Calculated properties

formula; space group; case; theory; remark; result
FeAsO4; Pbcn, orthorhombic; temperature: 300; r2SCAN+U; without scattering by spins; "lattice thermal conductivity along the most conductive direction at room temperature (BTE, r2SCAN+U) 13.61 W/m-K; κl,avg (300 K, isotopically pure, BTE, r²SCAN+U) 12.03 W/m-K; κL along a at room temperature (BTE, r2SCAN+U) 11.01 W/m-K; b-axis lattice thermal conductivity κl at room temperature from Boltzmann transport theory at the r²SCAN+U level 11.34 W/m-K; κL along c at room temperature (r2SCAN+U, phonon BTE) 13.61 W/m-K"
Tl2SeS; Fmmm, orthorhombic; -; r2SCAN+rVV10; -; volume per atom 27 Å³ per atom